DFT results

Formula	System	Functional	Formation energy with Fermi level at valence band top (charge 0) [eV]	Formation energy with Fermi level at valence band top (charge -1) [eV]
4H-Ge	B_Ge center, Wyckoff position 4e (0, 0, 0.09), at the chemical potential limit most favorable to the defect	r2SCAN with HSE06 band edges	0.91	0.93